{"compound": "Heusler LiAg2In", "space_group": "Fm-3m", "system": "r2SCAN structure", "method": "r2SCAN+SOC + Boltzmann transport with a constant mean free path", "remark": "not checked against measurements", "transverse orbital magnetoresistance Δρ/ρ at Bλ = 100 T nm (averaged over three axes) [%]": 0.76, "transverse orbital magnetoresistance Δρ/ρ at Bλ = 1000 T nm (averaged over three axes) [%]": 20, "orbital LMR at B × MFP = 100 T nm (mean of three axes) [%]": 0.25, "orbital LMR at B × MFP = 1000 T nm (mean of three axes) [%]": 9.4}
{"compound": "Zr5Sb3Se", "space_group": "P63/mcm, no. 193", "system": "r2SCAN structure", "method": "HSE06 + Boltzmann transport with a constant mean free path", "remark": "not checked against measurements", "transverse orbital magnetoresistance Δρ/ρ at Bλ = 100 T nm (averaged over three axes) [%]": 5.1, "transverse orbital magnetoresistance Δρ/ρ at Bλ = 1000 T nm (averaged over three axes) [%]": 94, "orbital LMR at B × MFP = 100 T nm (mean of three axes) [%]": 2.9, "orbital LMR at B × MFP = 1000 T nm (mean of three axes) [%]": 38}
{"compound": "La4Al5Br2", "space_group": "Cmmm", "system": "r2SCAN structure, axes c < a < b", "method": "PBEsol + Boltzmann transport with a constant mean free path", "remark": "not checked against measurements", "transverse orbital magnetoresistance Δρ/ρ at Bλ = 100 T nm (averaged over three axes) [%]": 4.3, "transverse orbital magnetoresistance Δρ/ρ at Bλ = 1000 T nm (averaged over three axes) [%]": 91, "orbital LMR at B × MFP = 100 T nm (mean of three axes) [%]": 2.0, "orbital LMR at B × MFP = 1000 T nm (mean of three axes) [%]": 29}
{"compound": "Hf2Ni2Sn", "space_group": "P4/mbm", "system": "r2SCAN structure", "method": "PBEsol + Boltzmann transport with a constant mean free path", "remark": "not checked against measurements", "transverse orbital magnetoresistance Δρ/ρ at Bλ = 100 T nm (averaged over three axes) [%]": 1.2, "transverse orbital magnetoresistance Δρ/ρ at Bλ = 1000 T nm (averaged over three axes) [%]": 38, "orbital LMR at B × MFP = 100 T nm (mean of three axes) [%]": 0.79, "orbital LMR at B × MFP = 1000 T nm (mean of three axes) [%]": 20}
{"compound": "B2 ScRh", "system": "r2SCAN structure", "method": "r2SCAN + Boltzmann transport with a constant mean free path", "remark": "not checked against measurements", "transverse orbital magnetoresistance Δρ/ρ at Bλ = 100 T nm (averaged over three axes) [%]": 3.0, "transverse orbital magnetoresistance Δρ/ρ at Bλ = 1000 T nm (averaged over three axes) [%]": 64, "orbital LMR at B × MFP = 100 T nm (mean of three axes) [%]": 0.29, "orbital LMR at B × MFP = 1000 T nm (mean of three axes) [%]": 2.8}
{"compound": "V-phase Sc2AlSi2", "system": "r2SCAN structure", "method": "HSE06 + Boltzmann transport with a constant mean free path", "remark": "not checked against measurements", "transverse orbital magnetoresistance Δρ/ρ at Bλ = 100 T nm (averaged over three axes) [%]": 1.7, "transverse orbital magnetoresistance Δρ/ρ at Bλ = 1000 T nm (averaged over three axes) [%]": 28, "orbital LMR at B × MFP = 100 T nm (mean of three axes) [%]": 1.0, "orbital LMR at B × MFP = 1000 T nm (mean of three axes) [%]": 19}
{"compound": "Lu-Cd compound LuCd2", "space_group": "P6/mmm, no. 191", "system": "r2SCAN structure", "method": "LAK + Boltzmann transport with a constant mean free path", "remark": "not checked against measurements; the lattice has imaginary phonons at 295 K in one or more functionals", "transverse orbital magnetoresistance Δρ/ρ at Bλ = 100 T nm (averaged over three axes) [%]": 0.69, "transverse orbital magnetoresistance Δρ/ρ at Bλ = 1000 T nm (averaged over three axes) [%]": 22, "orbital LMR at B × MFP = 100 T nm (mean of three axes) [%]": 0.25, "orbital LMR at B × MFP = 1000 T nm (mean of three axes) [%]": 8.3}
{"compound": "sodium palladium hydride NaPd3H2", "space_group": "Cmmm, no. 65", "system": "r2SCAN structure, axes c < a < b", "method": "r2SCAN+SOC + Boltzmann transport with a constant mean free path", "remark": "not checked against measurements", "transverse orbital magnetoresistance Δρ/ρ at Bλ = 100 T nm (averaged over three axes) [%]": 0.57, "transverse orbital magnetoresistance Δρ/ρ at Bλ = 1000 T nm (averaged over three axes) [%]": 24, "orbital LMR at B × MFP = 100 T nm (mean of three axes) [%]": 0.29, "orbital LMR at B × MFP = 1000 T nm (mean of three axes) [%]": 9.6}
{"compound": "hafnium germanide Hf5Ge3", "space_group": "P63/mcm, no. 193", "system": "r2SCAN structure", "method": "r2SCAN+SOC + Boltzmann transport with a constant mean free path", "remark": "not checked against measurements", "transverse orbital magnetoresistance Δρ/ρ at Bλ = 100 T nm (averaged over three axes) [%]": 1.9, "transverse orbital magnetoresistance Δρ/ρ at Bλ = 1000 T nm (averaged over three axes) [%]": 42, "orbital LMR at B × MFP = 100 T nm (mean of three axes) [%]": 0.76, "orbital LMR at B × MFP = 1000 T nm (mean of three axes) [%]": 15}
{"compound": "La2Te5", "space_group": "Cmcm", "system": "r2SCAN structure, axes a < c < b", "method": "r2SCAN + Boltzmann transport with a constant mean free path", "remark": "not checked against measurements; without dispersion, so weakly bound layers or chains may lie too far apart", "transverse orbital magnetoresistance Δρ/ρ at Bλ = 100 T nm (averaged over three axes) [%]": 3.4, "transverse orbital magnetoresistance Δρ/ρ at Bλ = 1000 T nm (averaged over three axes) [%]": 200, "orbital LMR at B × MFP = 100 T nm (mean of three axes) [%]": 4.4, "orbital LMR at B × MFP = 1000 T nm (mean of three axes) [%]": 20}
{"compound": "Sr-Sn compound Sr5Sn3", "space_group": "I4/mcm, no. 140", "system": "r2SCAN structure", "method": "r2SCAN+SOC + Boltzmann transport with a constant mean free path", "remark": "not checked against measurements; the structure isn't fully relaxed; its Fermi surface is small, so slight doping could change this greatly", "transverse orbital magnetoresistance Δρ/ρ at Bλ = 100 T nm (averaged over three axes) [%]": 3.3, "transverse orbital magnetoresistance Δρ/ρ at Bλ = 1000 T nm (averaged over three axes) [%]": 130, "orbital LMR at B × MFP = 100 T nm (mean of three axes) [%]": 0.43, "orbital LMR at B × MFP = 1000 T nm (mean of three axes) [%]": 5.0}
{"compound": "indium tantalum sulfide InTaS2", "space_group": "P-6m2, no. 187", "system": "r2SCAN structure", "method": "HSE06 + Boltzmann transport with a constant mean free path", "remark": "not checked against measurements", "transverse orbital magnetoresistance Δρ/ρ at Bλ = 100 T nm (averaged over three axes) [%]": 1.2, "transverse orbital magnetoresistance Δρ/ρ at Bλ = 1000 T nm (averaged over three axes) [%]": 34, "orbital LMR at B × MFP = 100 T nm (mean of three axes) [%]": 0.35, "orbital LMR at B × MFP = 1000 T nm (mean of three axes) [%]": 6.4}
{"compound": "La3Ni4Si4", "space_group": "Immm", "system": "r2SCAN structure, axes a < b < c", "method": "r2SCAN + Boltzmann transport with a constant mean free path", "remark": "not checked against measurements", "transverse orbital magnetoresistance Δρ/ρ at Bλ = 100 T nm (averaged over three axes) [%]": 2.8, "transverse orbital magnetoresistance Δρ/ρ at Bλ = 1000 T nm (averaged over three axes) [%]": 65, "orbital LMR at B × MFP = 100 T nm (mean of three axes) [%]": 0.94, "orbital LMR at B × MFP = 1000 T nm (mean of three axes) [%]": 15}
{"compound": "B2 TiOs", "system": "r2SCAN structure", "method": "r2SCAN+SOC + Boltzmann transport with a constant mean free path", "remark": "not checked against measurements", "transverse orbital magnetoresistance Δρ/ρ at Bλ = 100 T nm (averaged over three axes) [%]": 0.57, "transverse orbital magnetoresistance Δρ/ρ at Bλ = 1000 T nm (averaged over three axes) [%]": 38, "orbital LMR at B × MFP = 100 T nm (mean of three axes) [%]": 0.012, "orbital LMR at B × MFP = 1000 T nm (mean of three axes) [%]": 0.23}
{"compound": "Ag2ScAl", "space_group": "Fm-3m", "system": "r2SCAN structure", "method": "r2SCAN + Boltzmann transport with a constant mean free path", "remark": "not checked against measurements", "transverse orbital magnetoresistance Δρ/ρ at Bλ = 100 T nm (averaged over three axes) [%]": 0.85, "transverse orbital magnetoresistance Δρ/ρ at Bλ = 1000 T nm (averaged over three axes) [%]": 44, "orbital LMR at B × MFP = 100 T nm (mean of three axes) [%]": 0.34, "orbital LMR at B × MFP = 1000 T nm (mean of three axes) [%]": 6.0}
{"compound": "hexagonal Pd2Si", "system": "r2SCAN structure", "method": "r2SCAN+SOC + Boltzmann transport with a constant mean free path", "remark": "not checked against measurements", "transverse orbital magnetoresistance Δρ/ρ at Bλ = 100 T nm (averaged over three axes) [%]": 1.7, "transverse orbital magnetoresistance Δρ/ρ at Bλ = 1000 T nm (averaged over three axes) [%]": 49, "orbital LMR at B × MFP = 100 T nm (mean of three axes) [%]": 0.49, "orbital LMR at B × MFP = 1000 T nm (mean of three axes) [%]": 11}
{"compound": "La-Ni-In compound LaNiIn4", "space_group": "Cmcm, no. 63", "system": "r2SCAN structure, axes a < c < b", "method": "LAK + Boltzmann transport with a constant mean free path", "remark": "not checked against measurements", "transverse orbital magnetoresistance Δρ/ρ at Bλ = 100 T nm (averaged over three axes) [%]": 2.9, "transverse orbital magnetoresistance Δρ/ρ at Bλ = 1000 T nm (averaged over three axes) [%]": 58, "orbital LMR at B × MFP = 100 T nm (mean of three axes) [%]": 1.5, "orbital LMR at B × MFP = 1000 T nm (mean of three axes) [%]": 21}
{"compound": "full-Heusler ScPt2Sn", "system": "r2SCAN structure", "method": "r2SCAN + Boltzmann transport with a constant mean free path", "remark": "not checked against measurements; the lattice has imaginary phonons at 295 K in one or more functionals", "transverse orbital magnetoresistance Δρ/ρ at Bλ = 100 T nm (averaged over three axes) [%]": 1.6, "transverse orbital magnetoresistance Δρ/ρ at Bλ = 1000 T nm (averaged over three axes) [%]": 46, "orbital LMR at B × MFP = 100 T nm (mean of three axes) [%]": 0.90, "orbital LMR at B × MFP = 1000 T nm (mean of three axes) [%]": 19}
{"compound": "niobium vanadium silicide Nb4V2Si5", "space_group": "Ibam, no. 72", "system": "r2SCAN structure, axes c < a < b", "method": "HSE06 + Boltzmann transport with a constant mean free path", "remark": "not checked against measurements", "transverse orbital magnetoresistance Δρ/ρ at Bλ = 100 T nm (averaged over three axes) [%]": 5.3, "transverse orbital magnetoresistance Δρ/ρ at Bλ = 1000 T nm (averaged over three axes) [%]": 99, "orbital LMR at B × MFP = 100 T nm (mean of three axes) [%]": 2.4, "orbital LMR at B × MFP = 1000 T nm (mean of three axes) [%]": 28}
{"compound": "indium sulfide In3S4", "space_group": "Fd-3m, no. 227", "system": "r2SCAN structure", "method": "r2SCAN+SOC + Boltzmann transport with a constant mean free path", "remark": "not checked against measurements", "transverse orbital magnetoresistance Δρ/ρ at Bλ = 100 T nm (averaged over three axes) [%]": 0.22, "transverse orbital magnetoresistance Δρ/ρ at Bλ = 1000 T nm (averaged over three axes) [%]": 11, "orbital LMR at B × MFP = 100 T nm (mean of three axes) [%]": 0.18, "orbital LMR at B × MFP = 1000 T nm (mean of three axes) [%]": 7.3}
{"compound": "YPt2Si", "space_group": "Pnma", "system": "r2SCAN structure, axes c < b < a", "method": "LAK + Boltzmann transport with a constant mean free path", "remark": "not checked against measurements", "transverse orbital magnetoresistance Δρ/ρ at Bλ = 100 T nm (averaged over three axes) [%]": 1.5, "transverse orbital magnetoresistance Δρ/ρ at Bλ = 1000 T nm (averaged over three axes) [%]": 47, "orbital LMR at B × MFP = 100 T nm (mean of three axes) [%]": 1.0, "orbital LMR at B × MFP = 1000 T nm (mean of three axes) [%]": 27}
{"compound": "A15 Mo3Sn", "space_group": "Pm-3n, no. 223", "system": "r2SCAN structure", "method": "r2SCAN+SOC + Boltzmann transport with a constant mean free path", "remark": "not checked against measurements", "transverse orbital magnetoresistance Δρ/ρ at Bλ = 100 T nm (averaged over three axes) [%]": 1.7, "transverse orbital magnetoresistance Δρ/ρ at Bλ = 1000 T nm (averaged over three axes) [%]": 34, "orbital LMR at B × MFP = 100 T nm (mean of three axes) [%]": 0.21, "orbital LMR at B × MFP = 1000 T nm (mean of three axes) [%]": 2.7}
{"compound": "Lu-Au compound LuAu3", "space_group": "Pmmn, no. 59", "system": "r2SCAN structure, axes a < c < b", "method": "HSE06 + Boltzmann transport with a constant mean free path", "remark": "not checked against measurements", "transverse orbital magnetoresistance Δρ/ρ at Bλ = 100 T nm (averaged over three axes) [%]": 2.9, "transverse orbital magnetoresistance Δρ/ρ at Bλ = 1000 T nm (averaged over three axes) [%]": 63, "orbital LMR at B × MFP = 100 T nm (mean of three axes) [%]": 1.3, "orbital LMR at B × MFP = 1000 T nm (mean of three axes) [%]": 18}
{"compound": "Lu-Ir-Ga compound Lu3Ir3Ga8", "space_group": "Immm, no. 71", "system": "r2SCAN structure, axes a < b < c", "method": "LAK + Boltzmann transport with a constant mean free path", "remark": "not checked against measurements", "transverse orbital magnetoresistance Δρ/ρ at Bλ = 100 T nm (averaged over three axes) [%]": 3.6, "transverse orbital magnetoresistance Δρ/ρ at Bλ = 1000 T nm (averaged over three axes) [%]": 91, "orbital LMR at B × MFP = 100 T nm (mean of three axes) [%]": 1.7, "orbital LMR at B × MFP = 1000 T nm (mean of three axes) [%]": 27}
{"compound": "lanthanum rhodium silicide La2RhSi3", "space_group": "P6/mmm, no. 191", "system": "r2SCAN structure", "method": "HSE06 + Boltzmann transport with a constant mean free path", "remark": "not checked against measurements", "transverse orbital magnetoresistance Δρ/ρ at Bλ = 100 T nm (averaged over three axes) [%]": 4.3, "transverse orbital magnetoresistance Δρ/ρ at Bλ = 1000 T nm (averaged over three axes) [%]": 93, "orbital LMR at B × MFP = 100 T nm (mean of three axes) [%]": 2.3, "orbital LMR at B × MFP = 1000 T nm (mean of three axes) [%]": 32}
{"compound": "molybdenum phosphide MoP2", "space_group": "Cmc21, no. 36", "system": "r2SCAN structure, axes a < c < b", "method": "HSE06 + Boltzmann transport with a constant mean free path", "remark": "not checked against measurements", "transverse orbital magnetoresistance Δρ/ρ at Bλ = 100 T nm (averaged over three axes) [%]": 0.66, "transverse orbital magnetoresistance Δρ/ρ at Bλ = 1000 T nm (averaged over three axes) [%]": 38, "orbital LMR at B × MFP = 100 T nm (mean of three axes) [%]": 0.090, "orbital LMR at B × MFP = 1000 T nm (mean of three axes) [%]": 4.0}
{"compound": "Ba2Pd5Ge4", "space_group": "Cmce", "system": "r2SCAN structure, axes c < a < b", "method": "PBEsol + Boltzmann transport with a constant mean free path", "remark": "not checked against measurements", "transverse orbital magnetoresistance Δρ/ρ at Bλ = 100 T nm (averaged over three axes) [%]": 3.6, "transverse orbital magnetoresistance Δρ/ρ at Bλ = 1000 T nm (averaged over three axes) [%]": 68, "orbital LMR at B × MFP = 100 T nm (mean of three axes) [%]": 1.4, "orbital LMR at B × MFP = 1000 T nm (mean of three axes) [%]": 18}
{"compound": "La-Rh-Cd compound La2Rh2Cd", "space_group": "P4/mbm, no. 127", "system": "r2SCAN structure", "method": "LAK + Boltzmann transport with a constant mean free path", "remark": "not checked against measurements", "transverse orbital magnetoresistance Δρ/ρ at Bλ = 100 T nm (averaged over three axes) [%]": 2.3, "transverse orbital magnetoresistance Δρ/ρ at Bλ = 1000 T nm (averaged over three axes) [%]": 47, "orbital LMR at B × MFP = 100 T nm (mean of three axes) [%]": 1.1, "orbital LMR at B × MFP = 1000 T nm (mean of three axes) [%]": 25}
{"compound": "tantalum nickel selenide Ta2NiSe5", "space_group": "Cmcm, no. 63", "system": "r2SCAN structure, axes a < b < c", "method": "PBEsol + Boltzmann transport with a constant mean free path", "remark": "not checked against measurements; without dispersion, so weakly bound layers or chains may lie too far apart", "transverse orbital magnetoresistance Δρ/ρ at Bλ = 100 T nm (averaged over three axes) [%]": 7.6, "transverse orbital magnetoresistance Δρ/ρ at Bλ = 1000 T nm (averaged over three axes) [%]": 120, "orbital LMR at B × MFP = 100 T nm (mean of three axes) [%]": 4.7, "orbital LMR at B × MFP = 1000 T nm (mean of three axes) [%]": 38}
{"compound": "cubic Laves phase SrPd2", "system": "r2SCAN structure", "method": "PBEsol + Boltzmann transport with a constant mean free path", "remark": "not checked against measurements", "transverse orbital magnetoresistance Δρ/ρ at Bλ = 100 T nm (averaged over three axes) [%]": 2.4, "transverse orbital magnetoresistance Δρ/ρ at Bλ = 1000 T nm (averaged over three axes) [%]": 84, "orbital LMR at B × MFP = 100 T nm (mean of three axes) [%]": 1.2, "orbital LMR at B × MFP = 1000 T nm (mean of three axes) [%]": 21}
{"compound": "niobium nickel silicide NbNiSi", "space_group": "Pnma, no. 62", "system": "r2SCAN structure, axes b < a < c", "method": "r2SCAN + Boltzmann transport with a constant mean free path", "remark": "not checked against measurements", "transverse orbital magnetoresistance Δρ/ρ at Bλ = 100 T nm (averaged over three axes) [%]": 2.4, "transverse orbital magnetoresistance Δρ/ρ at Bλ = 1000 T nm (averaged over three axes) [%]": 54, "orbital LMR at B × MFP = 100 T nm (mean of three axes) [%]": 1.5, "orbital LMR at B × MFP = 1000 T nm (mean of three axes) [%]": 28}
{"compound": "strontium platinum arsenide SrPt2As2", "space_group": "P4/nmm, no. 129", "system": "r2SCAN structure", "method": "r2SCAN+SOC + Boltzmann transport with a constant mean free path", "remark": "not checked against measurements", "transverse orbital magnetoresistance Δρ/ρ at Bλ = 100 T nm (averaged over three axes) [%]": 1.7, "transverse orbital magnetoresistance Δρ/ρ at Bλ = 1000 T nm (averaged over three axes) [%]": 50, "orbital LMR at B × MFP = 100 T nm (mean of three axes) [%]": 0.75, "orbital LMR at B × MFP = 1000 T nm (mean of three axes) [%]": 12}